DFT results

compacted amorphous SiO<sub>2</sub>, one NO molecule, energetically preferred site in one glass model, centered 2.82 Å from the nearest atom of the unperturbed network, closest approach N–O at 2.65 Å, guest at rest by r²SCAN+rVV10 (remark: the glass is a bond-switching model; the search can miss sites where the gas takes an electron or reacts) => highest harmonic frequency of the guest (host atoms fixed) 1980 1/cm, harmonic vibrational frequency of the guest's 2nd highest mode with the glass atoms frozen 210 1/cm, 3rd highest harmonic frequency of the guest (host atoms fixed) 160 1/cm, guest harm. vib. freq. (4th highest, glass fixed) 140 1/cm, guest harm. vib. freq. (5th highest, glass fixed) 120 1/cm, guest harm. vib. freq. (6th highest, glass fixed) 90 1/cm
the gas-phase reaction Cu(acnac) → Cu + acnac, acnac: 4-methylamino-3-penten-2-onato by PBE0-D3(BJ) (remark: not checked against measurements) => BDE_298 319.1 kJ/mol, entropy of reaction at 298 K and 1 bar 152 J/(mol K)
neutral Rb atom interacting with a neutral Au atom in vacuum, zero of energy at infinitely separated atoms, lowest electronic state obtained by scalar-relativistic LDA (remark: not checked against measurements) => interaction potential at an internuclear distance of 0.8 Å 640.9 eV, interaction potential at an internuclear distance of 0.9 Å 391.5 eV, interaction potential at an internuclear distance of 1 Å 242.2 eV, interaction potential at an internuclear distance of 1.1 Å 152.3 eV, interaction potential at an internuclear distance of 1.2 Å 97.16 eV, interaction potential at an internuclear distance of 1.3 Å 62.42 eV
the gas-phase reaction AlH2I → AlH + HI by r²SCAN+rVV10//ωB97M-V (remark: the same calculation in ωB97M-V missed its lab check on main-group barriers; the saddle lies below the separated products) => ΔH‡_298 (single step) 234.5 kJ/mol
adsorbed layer of SiH on Si-terminated NiSi<sub>2</sub>(111), cell cross-section 1.15 nm^2 by r²SCAN+rVV10//rev-vdW-DF2 (remark: not checked against measurements; the surface itself rearranges; at best metastable in rev-vdW-DF2) => integral formation energy per adsorbate at 12.2 nm⁻², SiH<sub>4</sub>(g)/H<sub>2</sub>(g) references 0.05 eV
gaseous GaH2(SMe2), name: (dimethyl sulfide)dihydridogallium by ωB97M-V//ωB97X-D3(BJ) (remark: not checked against measurements) => adiabatic ionization energy (AIE) 5.51 eV
neutral Y atom interacting with a neutral Zr atom in vacuum, lowest electronic state found, positive when Zr carries the partial positive charge by scalar-relativistic r²SCAN => μ at 0.7 Å separation -0.38 D, μ at 0.8 Å separation -0.09 D, μ at 0.9 Å separation -0.09 D, μ at 1 Å separation -0.16 D, μ at 1.1 Å separation -0.10 D, μ at 1.2 Å separation 0.01 D
formation of Mo(CH<sub>3</sub>O)(OH)F<sub>2</sub> from MoO<sub>2</sub>F<sub>2</sub> and CH<sub>4</sub> via gas-phase addition by ωB97M-V on a saddle from the learned potential OrbMol-v2 (remark: not checked against measurements; DFT didn't confirm this saddle) => singlet TS electronic energy with respect to the isolated reactants 329.7 kJ/mol
a-InGaZnO<sub>4</sub>, Zn atom (bonded to 4 O; 3.60 Å from the defect) at an O vacancy (charge 0; the missing O was bonded to 2 In and 2 Zn; nearest metals In at 1.7 Å, Zn at 1.8 Å, In at 2.4 Å, Ga at 3.0 Å and Zn at 3.5 Å) by DFT-r2SCAN (remark: not checked against measurements; a learned potential made the glass; includes a lasting rearrangement of the glass; with the core hole its sign may differ) => initial-state Zn 1s core-level binding energy shift relative to the Zn average in the defect-free film -0.41 eV, change in the atom's initial-state Zn 1s binding energy on introducing the defect -0.28 eV
amorphous mixed oxide of indium, gallium and zinc in the atomic proportions 3:1:1, In atom (bonded to 6 O; 3.26 Å from the defect) at interstitial H (charge -1; as H on metal; nearest metals Ga at 1.7 Å, In at 1.8 Å, Zn at 2.7 Å, In at 3.2 Å and In at 3.3 Å) by DFT-r2SCAN (remark: such values missed their lab check, which had only other elements; a learned potential made the glass; usually not the lowest form at this charge) => C_Q (e²qQ/h) of ¹¹⁵In 196 MHz, electric field gradient asymmetry parameter 0.39
4H-SiC(0001) with each outermost Si atom capped by a single OH, reaction O-H* + MoOCl4 → O-MoOCl3* + HCl, at a gas pressure of 10 Pa, in a 0.98 nm² simulation cell by transition-state theory on optB88-vdW//r²SCAN+rVV10 (remark: r2SCAN+rVV10 missed its lab check on sticking probabilities; a higher saddle may lie on the way; on the hexagonally stacked one of this polytype's two terraces) => common logarithm of the rate coefficient for the reverse process (per second) at 250 °C 9.6, log10 of the reactive sticking coefficient at 250 °C -10.0
third transition state in the aqueous cleavage of the Si-Ge bond of Si(GeH3)3-GeH3 (a cluster model of SiGe) by F⁻, 3 further explicit waters, etchant at 1 mol/L, associative path; at this point: Si-O forms and H transfer by ωB97M-V/SMD//B3LYP-D4 => partial charge on the central Si from IAO population analysis 0.70 e, net atomic charge of the leaving Ge from IAO population analysis -0.14 e, WBI of the forming Si–O bond 0.39